Simulation summary

TaRu7 (P-6m2, no. 187), temperature: 1600 | PET-MAD, by classical dynamics | mean αL (300–1600 K) from uMLIP molecular dynamics: 8.1 10⁻⁶/K
ZrCu2Al5 (I4/mmm), temperature: 1600 | PET-MAD, by classical dynamics | mean αL (300–1600 K) from uMLIP molecular dynamics: 18.7 10⁻⁶/K
V3C2 (Cmcm), temperature: 1600 | PET-MAD, by classical dynamics | mean αL (300–1600 K) from uMLIP molecular dynamics: 9.9 10⁻⁶/K